Calculated properties

With r2SCAN+rVV10, we obtain for the surface of polar Pca21 HfO2 cut parallel to the (111) plane (polar axis c, with water at a chemical potential of -1.5 eV from a free molecule's energy at 0 K, lowest termination found, mean of both sides, with OH⁻ added on the polarization's positive face and H⁺ added on its negative one) (remark: this method missed its lab check) a surface energy of 1.55 J/m².

Calculations on the surface of polar Pca21 Hf0.5Zr0.5O2 cut parallel to the (101) plane (polar axis c, bare, lowest termination found, mean of both sides, with O²⁻ added on the polarization's positive face and O²⁻ taken off on its negative one) with r2SCAN+rVV10 (remark: not checked against measurements) yield a surface energy of 2.07 J/m².